DFT results

r²SCAN+rVV10 predicts that CsHgCl3 in P4/mmm has a net magnetization of 0.00 μB per atom. rev-vdW-DF2 predicts that LiSnF3 in R3m has a net magnetization of 0.00 μB per atom. hybrid DFT (HSE06) predicts that BaRu2O6 in P-31m has a net magnetization of 0.00 μB per atom. r²SCAN+U predicts that TiTcO4 in Cmmm has a net magnetization of 0.00 μB per atom. DFT (r2SCAN) gives FeRh3C in Pm-3m a net magnetization of 0.00 μB per atom. DFT (r2SCAN) predicts that TbAuO2 in R-3m (remark: 4f moments left out) has a net magnetization of 0.00 μB per atom. DFT (r2SCAN) gives KNbSe3 in Cmc2_1 a net magnetization of 0.00 μB per atom. DFT (r2SCAN) predicts that SrLuNi8B2 in P6/mmm has a net magnetization of 0.00 μB per atom. DFT (r2SCAN) predicts that CsCu2F7 in I4/mmm has a net magnetization of 0.00 μB per atom. DFT (r2SCAN) gives WMoCr2Rh6 in Amm2 a net magnetization of 0.00 μB per atom. DFT-PBE predicts that TlSrI3 in Cmcm has a net magnetization of 0.00 μB per atom. DFT (r2SCAN) gives CuCrF5 in C2/c a net magnetization of 0.00 μB per atom. r²SCAN+U gives Ni3Fe2O6 in C2/m a net magnetization of 0.73 μB per atom. DFT (r2SCAN) gives LuPdGe2 in Immm a net magnetization of 0.00 μB per atom. DFT (r2SCAN) predicts that CsAgAu2S2 in C2/m has a net magnetization of 0.00 μB per atom. r²SCAN+rVV10 predicts that CsAl2F7 in Cmcm has a net magnetization of 0.00 μB per atom.